First-principles data

reaction Al(dmap)I* → AlI* + dmap* on Al-terminated θ-CuAl2(001), dmap: 1-dimethylamino-2-propoxide by RPBE//rev-vdW-DF2 (remark: this method puts whole depositions too far uphill) => reaction energy at infinite separation of the adsorbed species 0.47 eV
atomic S on the Si-terminated C54-TiSi2(111) surface, axes a < b < c, 1.5 S atoms/nm², most stable site by rev-vdW-DF2 (remark: the clean surface is partly reconstructed) => maximal displacement magnitude among host atoms 0.48 Å, host-lattice strain energy 0.36 eV
α-cristobalite SiO2(101) with 4.9 single silanols per nm², C atom (in C6H20GeHfN3O3; bonded to 3 H and N; one of 6 alike) of the adsorbed product of the step Ge-O-H* + Hf(NMe2)4 → Ge-O-Hf(NMe2)3* + HNMe2 (earlier: GeCl4 binds at O-H and loses Cl as HCl, then H2O replaces the grafted group's Cl with OH, releasing HCl (three times)), coverage 0.61 per nm² by PBEsol ΔSCF on r2SCAN+rVV10 geometries (remark: not checked against measurements; the product may have lower forms) => C 1s binding energy shift relative to C bonded to 3 H and one N in gas-phase TDMAH -0.39 eV
InGaZnO<sub>4</sub> with an amorphous structure, reaction In-O + H2O → In-OH + H-O of one molecule with one In-O bond, at one 2.27 Å bond picked as typical, with the attacked In bonded to 6 O, and the leaving O to 2 Ga, 1 Zn and 1 In at angles of 95°, 96° and 96° to the bond by r2SCAN on r2SCAN+rVV10 geometries (remark: not checked against measurements; a learned potential made the glass; other bonds change too; the search is unsure in glasses with a metal) => initial-state energy (molecule next to the bond) referenced to the free gas and the bare glass 0.46 eV
monoclinic HfO<sub>2</sub>(001)/amorphous SiO<sub>2</sub> stack, O atom (bonded to 2 Si at 1.61 to 1.62 Å with an angle of 129°; 4.8 Å from the defect's centre; 6.1 Å into the amorphous SiO2 from the interface) at interstitial H (charge -1; 5.2 Å into the amorphous SiO2 from the interface) in a stack by r2SCAN ΔSCF on HSE06 geometries (remark: atoms' shifts narrowly missed their lab check; one small model of the interface) => ΔE<sub>B</sub>(O 1s) relative to the same atom in the defect-free system -0.53 eV
gaseous VCp2, name: bis(cyclopentadienyl)vanadium by ωB97X-D3(BJ) => zero-point energy E<sub>ZP</sub> 4.627 eV
P21/c Hf<sub>0.5</sub>Zr<sub>0.5</sub>O<sub>2</sub> with 6.25% of the cations replaced by Cd, charge-balanced by O vacancies at 3.12% site concentration, stress-free, Hf<sub>15</sub>Zr<sub>15</sub>Cd<sub>2</sub>O<sub>62</sub> SQS supercell, one configuration by DFT-PBEsol (remark: not checked against measurements) => shortest pseudocubic lattice parameter 5.124 Å, median of the three pseudocubic lattice parameters 5.201 Å, pseudocubic long-axis length 5.301 Å
clean W(110), C atom (in CH3; bonded to 3 H, and to 3 W of the surface; one of 2 alike) of reacted AlMe3 (split into CH3Al (on W) and 2 × CH3 (on W)), at a coverage of 0.88/nm² by r2SCAN+rVV10 (remark: other products may be lower) => C-H bond length (min) 1.11 Å, longest C-H bond distance 1.13 Å, shortest C(adsorbate)–W(surface) bond length 2.24 Å, longest C–W bond length to the surface 2.47 Å, height relative to the topmost heavy atom of the surface before adsorption 1.7 Å
amorphous In-Ga oxide (In:Ga = 1:1), Ga atom (bonded to 6 O; 2.77 Å from the defect) at interstitial H (charge +1; as a hydroxyl; nearest metals Ga at 2.4 Å, In at 2.7 Å, Ga at 2.8 Å, In at 2.9 Å and In at 3.1 Å) by DFT (r2SCAN) (remark: not checked against measurements; a learned potential made the glass; includes a lasting rearrangement of the glass; without the cell's charged background, about 0.2 eV higher per unit of positive charge; with the core hole its sign may differ) => initial-state gallium 1s core-electron binding energy minus its mean value in the film without defects 0.13 eV, Ga 1s binding energy shift without final-state effects, relative to the same atom in the absence of the defect 0.29 eV
gaseous ZnMe2(OMe2) by PBE0-D3(BJ) => total dipole moment 2.81 D, orbital energy of the HOMO -6.71 eV, theoretical E<sub>LUMO</sub> − E<sub>HOMO</sub> 6.39 eV, zero-point correction 398.9 kJ mol⁻¹, absolute entropy at 298 K (standard state) 432 J/(mol K), harmonic wavenumber of the strongest infrared band 704 cm-1
gas-phase reaction [Cd(OiPr)2]2 → 2 Cd(OiPr)2 by ωB97M-V//PBE0-D3(BJ) (remark: not checked against measurements) => ΔH<sub>diss</sub> at 298 K 165.0 kJ mol⁻¹, ΔG<sub>rxn</sub> at 298 K and 1 bar 108 kJ mol⁻¹, ΔG<sub>rxn</sub> at 500 K and 1 bar 66 kJ mol⁻¹, ΔG<sub>rxn</sub> at 700 K and 1 bar 24 kJ mol⁻¹
bond-breaking step that turns adsorbed SiH<sub>2</sub>I<sub>2</sub> into adsorbed SiH<sub>2</sub>I plus iodine adatom on Co/Si-terminated CoSi(100) by optB88-vdW//rev-vdW-DF2 (remark: the same calculation in rev-vdW-DF2 missed its lab check; it probably has a faster way to split) => transition-state level on the energy profile, with the gas-phase reactant as zero -2.30 eV
cubic perovskite STO, W<sub>i</sub> defect by r2SCAN with HSE06 band edges (remark: a lower state may be missing; spin-orbit coupling matters here, and is left out; less sure for a partly filled d or f shell; an unsure finite-size correction; the host's gap is unsure) => (6+/5+) CTL above the VBM 2.02 eV, (6+/5+) CTL below the CBM 1.31 eV
amorphous Ga-Zn oxide (Ga:Zn = 2:1), O atom (bonded to 3 Ga; 2.64 Å from the defect) at an O vacancy (charge 0; the missing O was bonded to 3 Ga; nearest metals Ga at 1.4 Å, Ga at 1.6 Å, Ga at 2.3 Å, Ga at 3.4 Å and Zn at 3.4 Å) by DFT (r2SCAN) (remark: such values missed their lab check; a learned potential made the glass) => ¹⁷O NMR quadrupolar coupling parameter C_Q 5.06 MHz, asymmetry η<sub>Q</sub> of the quadrupole coupling tensor 0.42
the gas-phase reaction Y(iPr-amd)3 → Y(iPr-amd)2 + iPr-amd, iPr-amd: N,N'-diisopropylacetamidinato by PBE0-D3(BJ) => shortest Y-N bond length to the leaving ligand in the reactant 2.356 Å, longest Y-N contact to the leaving ligand before dissociation, in the reactant 2.369 Å, cumulative Wiberg-Mayer bond order of the leaving ligand to the remaining fragment 0.84, net Bader charge on the leaving group in the reactant -0.75 e, electronic dissociation energy to unrelaxed fragments 529 kJ mol⁻¹
a-InGaO (In:Ga = 1:5), Ga atom (bonded to 4 O; 3.94 Å from the defect) at an O vacancy (charge 0; the missing O was bonded to 1 In and 2 Ga; nearest metals In at 1.5 Å, Ga at 1.8 Å, Ga at 2.5 Å, Ga at 3.4 Å and Ga at 3.7 Å) by DFT (r2SCAN) (remark: such values missed their lab check; a learned potential made the glass) => ⁷¹Ga NMR quadrupolar coupling parameter C_Q 14.0 MHz, asymmetry η<sub>Q</sub> of the quadrupole coupling tensor 0.71
wurtzite-type Al<sub>0.67</sub>Sc<sub>0.33</sub>N with lanthanum substituted on 8.33% of the cation sites, zero stress, single Al<sub>28</sub>Sc<sub>16</sub>La<sub>4</sub>N<sub>48</sub> SQS, homogeneous polarization switching via the nonpolar h-BN-like phase by DFT (r2SCAN) (remark: the same calculation in r2SCAN+rVV10 missed its lab check; real films switch at far lower fields) => forward-switching intrinsic E<sub>c</sub>, from the steepest gradient of the energy–polarization path 20.6 MV/cm, homogeneous-switching coercive field from the path's steepest slope, backward 21.7 MV/cm
copper-containing Σ = 3 (111)[1-10] symmetrical tilt (coherent twin) boundary in face-centred cubic Rh, taking the place of rhodium atoms, 1.33 solute atoms per square nanometre by DFT (r2SCAN) => nearest-neighbour Cu–Rh spacing (minimum) 2.68 Å, Q<sub>Bader</sub> of solute Cu 0.23 e, dilation normal to the GB plane relative to the clean GB -0.01 Å
homonuclear pair of neutral yttrium atoms in isolation, lowest-energy electronic solution found, vs. two non-interacting atoms by scalar-relativistic MP2 (remark: not checked against measurements) => two-body interaction energy at 0.3 Å separation 9502.3 eV, two-body interaction energy at 0.5 Å separation 2326.8 eV, two-body interaction energy at 0.6 Å separation 1266.5 eV, two-body interaction energy at 0.7 Å separation 757.4 eV, two-body interaction energy at 0.8 Å separation 481.3 eV, two-body interaction energy at 0.9 Å separation 313.1 eV
Al(C<sub>2</sub>H<sub>5</sub>) adsorbed on the (110) facet of Al<sub>3</sub>Ti with Al as the terminating layer by optB88-vdW//rev-vdW-DF2 (remark: the same calculation in rev-vdW-DF2 missed its lab check) => formation energy, ΔE<sub>form</sub>, using solid Al, CH<sub>4</sub> gas and H<sub>2</sub> gas as references 0.67 eV
free-standing (100) slab of polar orthorhombic (Pca21) ZrO<sub>2</sub> with 8 cation layers, polar axis along c, 2 H<sub>2</sub>O adsorbed on each surface per 26 Å² cell by r2SCAN on r2SCAN+rVV10 geometries (remark: the same calculation in r2SCAN+rVV10 missed its lab check) => E<sub>surf</sub> (mean of both faces, relative to the crystal and free H2O at 0 K) -0.1 J m⁻², average adsorption energy E<sub>ads</sub> per H<sub>2</sub>O molecule, referenced to the clean slab (negative if favourable) -1.321 eV
tetragonal (P42/nmc) ZrO2 with Y on 3.12% of the cation sites and F on 1.56% of the anion sites, stress-free, one quasi-random Zr31YO63F cell by r2SCAN+rVV10 => mean q<sub>B</sub>(Y) 2.27 e, mean q<sub>B</sub>(Zr) 2.70 e, mean q<sub>B</sub>(O) -1.35 e, mean q<sub>B</sub>(F) -0.83 e
zinc blende Al0.83Sc0.17N with Lu on 12.5% of the cation sites, stress-free, one quasi-random Al34Sc8Lu6N48 cell by HSE06 on r2SCAN+rVV10 geometries (remark: not checked against measurements) => relative energy (wurtzite phase = 0) 106.8 meV per formula unit
Te segregated at the Σ5 (210)[001] symmetric tilt grain boundary in fcc Ag, areal solute density 1/0.75 nm⁻² by RPBE (remark: only its sign in r2SCAN was checked against measurements) => ΔW<sub>sep</sub> per solute atom (Rice-Wang), solute at the most stable site of either fracture surface, negative for embrittlement -0.91 eV
Si (silicon) (Fd-3m), interstitial hydrogen at an intrinsic stacking fault on the (111) plane, net charge +1 e by r2SCAN (VASP) => Q<sub>Bader</sub>(H), lowest-energy fault site -0.7 e, minimum H–Si separation for the most stable site within the fault 1.586 Å, Bader charge on H in the bulk-like region far from the fault -0.7 e, shortest nearest-neighbour distance d(H–Si) at a site remote from the fault 1.584 Å
reaction star-C4* → CCC* + C* on Si-terminated tetragonal MoSi2(112), star-C4: three bare carbon atoms around a fourth by rev-vdW-DF2 (remark: not checked against measurements; the surface itself rearranges) => reaction energy at infinite separation of the adsorbed species -0.22 eV
SiH3SiH2SiH2 adsorbed on Si-terminated ZrSi2(021) (axes c < a < b) by r2SCAN+rVV10//rev-vdW-DF2 (remark: the same calculation in rev-vdW-DF2 missed its lab check) => formation energy (reference species: SiH<sub>4</sub>(g), H<sub>2</sub>(g)) -1.55 eV
breaking in water of the hafnium–oxygen bond of Hf(OH)<sub>3</sub>-OHf(OH)<sub>3</sub>, a cluster mimicking HfO<sub>2</sub>, by NH<sub>2</sub>OH binding through its own oxygen, 1 M etchant, 3 more waters treated explicitly, bond from the metal to the incoming group forms first by LC-ωPBE-D3(BJ)/SMD//B3LYP-D4 (remark: this method missed its lab check; the change with temperature is unreliable; the metal has fewer neighbors than in many solids, so may react far more easily than its film; the metal may hold too few waters; ωB97M-V's barriers on metals are below measured ones; forms with a further bridge, which can be much lower, were left out) => log10 of the per-bond transition state theory rate in s⁻¹ at 80 °C in 1 M etchant 1.6
hydroxylated rutile SnO2(110), with 4.7 terminal OH and 4.7 bridging OH per nm², after adsorbing 4.7 HCl per nm², surface area of 1.29 nm² per cell by HSE06//r2SCAN+rVV10 (remark: sensitive to the slab's thickness) => highest occupied energy level in the top half of the slab with respect to vacuum -8.43 eV, vacuum-referenced CBM projected on the upper half of the slab -5.67 eV
MeSH adsorbed on amorphous Si3N4 with 4.3 NH2 and 4.3 NH per nm², not dissociated, surface concentration 0.86E14 cm-2 by r2SCAN+rVV10 (remark: one small patch, and a learned potential made the glass; the surface is metastable, as it has a lower form) => surface deformation energy 0.03 eV, deformation energy of the adsorbate 0.02 eV, interaction energy (E<sub>int</sub>) of the distorted fragments, adsorbate and surface -0.66 eV, E<sub>ads</sub>,nl (nonlocal dispersion part of the adsorption energy) -0.24 eV, adsorption-induced change in zero-point energy 0.03 eV, highest harmonic vibrational frequency of the adsorbate 3131 cm-1
Pd<sub>2</sub>Si (palladium silicide) (P-62m), freestanding [0001]-oriented nanowire, 0.45 nm in diameter,, longitudinal transport at 300 K, one 4-atom Pd<sub>2</sub>Si<sub>2</sub> unit per period by DFT (r2SCAN) (remark: not checked against measurements; partly reconstructed from the ideal cut; another spin state competes) => ballistic quantum conductance at ΔE<sub>F</sub> = -0.2 eV 0.258 G₀, ballistic quantum conductance at ΔE<sub>F</sub> = -0.1 eV 0.0066 G₀, ballistic quantum conductance at ΔE<sub>F</sub> = +0.1 eV 0.0126 G₀, ballistic quantum conductance at ΔE<sub>F</sub> = +0.2 eV 0.463 G₀
h-boron nitride, Mn<sub>i</sub> defect by DD-RSH-CAM (remark: a lower state may be missing; a further charge may be stable; this method missed its lab check) => highest stable charge q 2 e, lowest stable net charge -1 e